When the gas-phase dissociative electron attachment e⁻ + HNEtMe → CH3NHCHCH3⁻ + H (parent molecule: ethylmethylamine) is calculated with CCSD(T)//ωB97X-D3(BJ) (remark: not checked against measurements), the thermochemical onset at 0 K is 4.24 eV.
We ran CCSD(T)//ωB97X-D3(BJ) on the gas-phase dissociative electron attachment e⁻ + Ge(OMe) → Ge + OCH3⁻ (remark: not checked against measurements; an atom's spin-orbit lowering may be too small) and found that its thermochemical onset at 0 K is 2.16 eV.
We ran ωB97M-V//ωB97X-D3(BJ) on the gas-phase ion-pair formation e⁻ + GaH(NEtMe) → GaH⁻ + NEtMe⁺ (rearranged) + e⁻ (remark: not checked against measurements) and found that its thermochemical onset at 0 K is 6.65 eV.
When the gas-phase reaction e + PtOCl$_{2}$ → PtOCl + Cl⁺ + 2e is calculated with ωB97M-V//ωB97X-D3(BJ) (remark: not checked against measurements; a ground state's spin is unsure; spin-contaminated), the thermochemical onset at 0 K is 15.06 eV.
When the gas-phase dissociative ionization e⁻ + VCl3(NMe2) → VCl2(NMe2) + Cl⁺ + 2 e⁻ is calculated with ωB97M-V//ωB97X-D3(BJ) (remark: not checked against measurements), the thermochemical onset at 0 K is 16.27 eV.
When the gas-phase dissociative ionization e⁻ + CH2Cl → CHCl + H⁺ + 2 e⁻ is calculated with ωB97M-V//ωB97X-D3(BJ) (remark: not checked against measurements; a ground state's spin is unsure), the thermochemical onset at 0 K is 17.75 eV.
We ran B2GP-PLYP-D3(BJ)//ωB97X-D3(BJ) on the gas-phase dissociative electron attachment e⁻ + GaH2(NMe2) → GaH(NMe2)⁻ + H (remark: not checked against measurements) and found that its thermochemical onset at 0 K is 2.18 eV.
When the gas-phase dissociative electron attachment e⁻ + VOBr2 → VBr2⁻ + O is calculated with ωB97M-V//ωB97X-D3(BJ) (remark: not checked against measurements; unsure, as CCSD(T) disagrees), the thermochemical onset at 0 K is 3.66 eV.
We ran r2SCAN-D4//ωB97X-D3(BJ) on the gas-phase dissociative ionization e⁻ + Ir(NMe2)3 → Ir(NMe2)2 + NMe2⁺ + 2 e⁻ (remark: not checked against measurements; a ground state's spin is unsure; the ion is taken intact, though it has a lower isomer) and found that its thermochemical onset at 0 K is 11.51 eV.
When the gas-phase dissociative electron attachment e⁻ + Al(C5Me5) → Al + C5Me5⁻ is calculated with PBE0-D3(BJ)//ωB97X-D3(BJ) (remark: not checked against measurements), the thermochemical onset at 0 K is 2.54 eV.
We ran B2GP-PLYP-D3(BJ)//ωB97X-D3(BJ) on the gas-phase DEA reaction BrF$_{5}$ + e⁻ → BrF$_{4}$ + F⁻ (remark: not checked against measurements) and found that its thermochemical onset at 0 K is -1.06 eV.
We ran ωB97M-V//ωB97X-D3(BJ) on the gas-phase ion-pair formation e⁻ + SiH(NHtBu) → Si(NHtBu)⁺ + H⁻ + e⁻ (remark: not checked against measurements) and found that its thermochemical onset at 0 K is 8.55 eV.